Computed values

* zinc nickel manganese oxide (Zn2NiMn3O8) (C2/m, no. 12): r2SCAN+U average Bader volume of Zn 10.7 Å^3, average Bader volume of Ni 8.7 Å^3, average Bader volume of Mn 7.4 Å^3, average Bader volume of O 11.8 Å^3
* Bi4F2O5 (P-1, no. 2): r2SCAN shifted to the HSE06 gap refractive index at 589 nm for light polarized at 34° to a 2.13, index of refraction at 589 nm for light polarized 62° from the c-axis 2.25, index of refraction at 589 nm for light polarized 28° from the c-axis 2.31
* Ru2Zn2Ge (P4/mbm): r2SCAN Fermi-level density of states 0.54 per eV per atom
* Co-Pt compound Co12Pt17 (I-43m, no. 217): r2SCAN Fermi-level density of states g(E_F) in the presence of SOC 0.73 per eV per atom, binding energy per atom relative to free atoms (SOC included) 5.00 eV/atom
* Sr2AuGa3 (P-6m2): r2SCAN saturation magnetic polarisation J_s 0.040 T, spin polarization of the density of states at the Fermi level 6 %
* FrO6TeV (Imma, no. 74): HSE06 computed E_g (direct) 2.88 eV, computed band gap with SOC 2.85 eV, computed minimum direct band gap with spin-orbit coupling 2.88 eV
* C6H3Cl2OTl (P2_1/c, no. 14): r2SCAN+rVV10 shifted to the HSE06 gap optical absorption edge at 1 μm⁻¹ (direct transitions only) 3.93 eV, computed excess of the optical onset over the energy gap 0.15 eV, optical absorption edge at 10 μm⁻¹ (direct transitions only) 4.09 eV, direct optical absorption coefficient α at λ = 589 nm 0.00 per μm, photovoltaic efficiency limit of a 0.5 μm film from direct optical transitions 0.1 %
* scandium rhodium telluride (Sc7Rh2Te2) (Imm2, no. 44): r2SCAN lightness in the CIE L*a*b* color space 69, CIE 1976 a* coordinate 6, CIELAB b* 1, CIELAB chroma C* 6
* Li2N8OSi4Sr4 (P4/mnc, no. 128): r2SCAN electron effective mass in the ab plane 0.53 m_0, electron effective mass along [001] 1.3 m_0
* Sc-Ni-Rh-Au compound ScNiRhAu (Pmmm, no. 47): r2SCAN ΔE_f -0.60 eV/atom
* La5Mg4Zn4 (I4/m): r2SCAN average Bader volume of La 29.4 Å^3, average Bader volume of Mg 12.1 Å^3, average Bader volume of Zn 36.8 Å^3
* calcium tin antimonide (CaSn2Sb2) (Cmcm, no. 63): r2SCAN+rVV10 interband contribution to ε_2 at 3 eV 14, interband contribution to ε_2 at 5 eV 4.2
* Y4SnSbN (Cmcm): r2SCAN+rVV10 yttrium 4d occupation number per atom 1.9, barycentre of the filled part of the Y 4d band referenced to the Fermi energy -2.64 eV, tin 5s occupation number per atom 1.3, barycentre of the filled part of the Sn 5s band referenced to the Fermi energy -7.76 eV, tin 5p occupation number per atom 3.3, barycentre of the filled part of the Sn 5p band referenced to the Fermi energy -2.24 eV
* rubidium lanthanum yttrium telluride (Rb3La2YTe6) (C2/m, no. 12): r2SCAN+rVV10 average Bader volume of Rb 30.1 Å^3, average Bader volume of La 23.8 Å^3, average Bader volume of Y 17.0 Å^3, average Bader volume of Te 52.7 Å^3
* Tb-Pt-In compound TbPt2In (P6_3/mmc, no. 194): r2SCAN free-carrier plasma frequency 4.83 eV, root-mean-square Fermi velocity 6.03 ×10⁵ m/s, interconnect figure of merit ρλ 14.0 ×10⁻¹⁶ Ω m², minimum plasma frequency 4.35 eV, largest principal plasma frequency 5.05 eV, ρ × λ (best axis) 12.9 ×10⁻¹⁶ Ω m²
* La-Pd-Ga compound La3Pd3Ga (C2/m, no. 12): r2SCAN ΔE_f -0.82 eV/atom